First-principles data

r2SCAN predicts that a cadmium-on-aluminum substitution in HfGaAl2 [I4/mmm] (1 in 18) has a density of states within about 0.4 eV of the Fermi energy of 0.307 states/eV per atom. r2SCAN gives a neutral strontium-site vacancy in ordered Ba0.75Sr0.25Mg2 [R3m] (48-atom cell) a density of states within about 0.4 eV of the Fermi energy of 0.837 states/eV per atom. r2SCAN predicts that Ag2GaGeTe4 [I-4] has a density of states within about 0.4 eV of the Fermi energy of 0.313 states/eV per atom. r2SCAN predicts that a neutral nickel-site vacancy (site 1 of 3) in Co5Pd4Ni3 [Cm] (36-atom cell) has a density of states within about 0.4 eV of the Fermi energy of 0.912 states/eV per atom, a spin polarisation near the Fermi level of -71.47 %, a total spin moment per cell of 38.79 μB and a maximum local spin moment of 2.139 μB. optPBE-vdW gives anticotunnite Mg2Si a density of states within about 0.4 eV of the Fermi energy of 0.213 states/eV per atom. optPBE-vdW gives Pt2Pd8Bi [C2/m] a density of states within about 0.4 eV of the Fermi energy of 1.243 states/eV per atom. LDA gives a silver-on-copper substitution (site 1 of 2) in famatinite-type Cu3SbSe4 (1 in 12) a density of states within about 0.4 eV of the Fermi energy of 0.381 states/eV per atom. WC predicts that an antimony-on-copper substitution in Pt7Cu [Fm-3m] (1 in 4) (remark: doubtful) has a density of states within about 0.4 eV of the Fermi energy of 1.115 states/eV per atom.